DFT results

Task: estimate the DFT (r2SCAN) result for 4Hc-TaSe2 (space group #186) (+1% equibiaxial strain in (0001), other strain components zero).
Answer: electronic density of states near the Fermi level (within about 0.4 eV) 0.646 states/eV per atom

Q: What does GW (G0W0 from r²SCAN) give for NiNb2O6 (space group P42/mnm)?
A: The computed electronic band gap is 3.06 eV.
In experiments on NiNb2O6 (columbite-type orthorhombic, Pbcn), the band gap is 2.2 eV.

Q: What does DFT (PBEsol) give for Ta3V5 (space group #123)?
A: The electronic density of states near the Fermi level (within about 0.2 eV) is 1.575 states/eV per atom.

Q: What does DFT (PBEsol) give for PbRuLaSi (space group #11) (uniaxial strain ε = +2% along [010])?
A: The mean atomic volume is 22.1 Å^3/atom.

Q: What does r²SCAN+SOC give for Ti3In (space group P4/mmm)?
A: The mean atomic volume is 18.1 Å^3/atom.

Q: What does r²SCAN+rVV10 give for Nb2Sn3Ge (space group Fdd2)?
A: The computed electronic band gap is 0.00 eV.

Task: estimate the hybrid DFT (HSE06) result for TaNb3Pt8 (space group Immm).
Answer: mean atomic volume 16.1 Å^3/atom

Task: estimate the DFT-LDA result for Fe6In2SnPb3 (space group Imm2) (remark: not the ground state).
Answer: electronic density of states near the Fermi level (within about 0.4 eV) 0.819 states/eV per atom, spin polarisation of the electronic states near the Fermi level -38.53 % and largest local spin magnetic moment μ_spin 2.263 μ_B

Task: estimate the PET-OMat-S (machine-learned potential) result for ZrNiSi (space group P-62m).
Answer: ΔEf -0.83 eV atom⁻¹

Task: estimate the DFT (PBEsol) result for V2RhNi (space group P4/mmm).
Answer: mean atomic volume 12.4 Å^3/atom

Q: What does hybrid DFT (HSE06) give for Ca2Pt2In (space group C2/c)?
A: The electronic density of states near the Fermi level (within about 0.2 eV) is 0.274 states/eV per atom.

Task: estimate the DFT-LDA result for TaSn2ScO6 (space group #123) (remark: doubtful).
Answer: reciprocal of the direction-averaged inverse hole effective mass 0.410 m₀

Q: What does PBEsol+DMFT give for AgCo4Ti5 (space group #123) (uniaxial strain ε = +1% along [110])?
A: The computed electronic band gap is 0.00 eV.

Task: estimate the rSCAN result for In6Se5S (space group P3m1).
Answer: computed direct band gap 0.809 eV

Q: What does PBEsol+D3 give for Cu2SnTe3 (space group Imm2) (remark: doubtful: it includes the strain energy of another functional's geometry)?
A: The ΔEf is -0.06 eV atom⁻¹.
In experiments on Cu2SnTe3 (phase not stated), the formation enthalpy is -118.7 kJ/mol (298 K, EMF).

Q: What does r²SCAN+D3(BJ) give for C20H10N2 (space group #2) (pressure: 4.5 GPa)?
A: The computed electronic band gap is 0.70 eV.

Task: estimate the DFT (PBEsol) result for FeAuSb4 (space group P2/m) (+3% biaxial strain in the (001) plane, other dimensions held).
Answer: electronic density of states near the Fermi level (within about 0.2 eV) 0.603 states/eV per atom, E_strained − E_unstrained 25.39 meV/atom and mean in-plane stress (negative in compression) 5.591 GPa

Q: What does sX-LDA give for Zn8S5Se2Te (space group P3m1)?
A: The computed electronic band gap is 0.80 eV.

Task: estimate the mTASK result for ZnBe3Te3S (space group #160) (Cm site ordering, fraction of unlike pairs = 50%).
Answer: computed electronic band gap 2.91 eV

Q: What does hybrid DFT (HSE06) give for ScSnBr5 (space group Immm)?
A: The computed direct band gap is 3.236 eV.

Task: estimate the PET-MAD-S 1.6 (machine-learned potential) result for SnZn2GeN4 (space group #31) (biaxial ε∥ = +2.25%, (010) plane).
Answer: mean atomic volume 12.7 Å^3/atom

Task: estimate the DFT (r2SCAN) result for GaAlTe3 (space group #25).
Answer: mean atomic volume 32.6 Å^3/atom

Task: estimate the PET-OMat-S (machine-learned potential) result for Ni2Pd2Co4Fe11Mn (space group #107).
Answer: lowest zone-centre optic mode frequency (negative when imaginary) 69.29 cm⁻¹

Q: What does DFT (PBEsol) give for Pd4LaSi (space group #65)?
A: The ΔEf is -0.82 eV atom⁻¹.